With PBEsol + defect scattering theory, we obtain for a substitutional beryllium dopant in Rh [Fm-3m] a residual resistivity in the dilute limit of 3.28 μΩ cm per at.%.

With RPBE + defect scattering theory, we obtain for Cl on Mo's site in Mo [Im-3m] a residual resistivity in the dilute limit of 8.46 μΩ cm per at.%.

With r²SCAN + defect scattering theory, we obtain for substitutional platinum on the cobalt site in CoSi2 [Fm-3m] (remark: not checked against measurements) a residual resistivity in the dilute limit of 2.54 μΩ cm per at.%.

Calculations on off-center Cl on the Cu site in AlCu [C2/m] (Cu site, Wyckoff position 4i, nearest neighbor Al at 2.38 Å, β = 125°) with PBEsol + defect scattering theory (remark: not checked against measurements; a host atom left its site as it relaxed) yield a residual resistivity in the dilute limit (averaged over directions) of 22.2 μΩ cm per at.%.

Calculations on off-center F on the Ru site in Al3Ru2 [I4/mmm] with PBEsol + defect scattering theory (remark: not checked against measurements) yield a residual resistivity in the dilute limit (averaged over directions) of 36.5 μΩ cm per at.%.

Calculations on an aluminum vacancy defect in HfAl3 [I4/mmm] (4d Wyckoff site of Al, TiAl3 structure type, Pearson symbol tI8) with r²SCAN + defect scattering theory (remark: not checked against measurements) yield a residual resistivity in the dilute limit (averaged over directions) of 19.3 μΩ cm per at.%, a residual resistivity in the dilute limit (along a) of 14.0 μΩ cm per at.% and a residual resistivity in the dilute limit (along c) of 29.8 μΩ cm per at.%.

Calculations on substitutional hafnium on the aluminum site in ScAl3 [Pm-3m] with RPBE + defect scattering theory (remark: not checked against measurements) yield a residual resistivity in the dilute limit of 30.3 μΩ cm per at.%.

With LAK + defect scattering theory, we obtain for a nitrogen interstitial defect in YAl2 [Fd-3m] (remark: not checked against measurements) a residual resistivity in the dilute limit of 33.1 μΩ cm per at.%.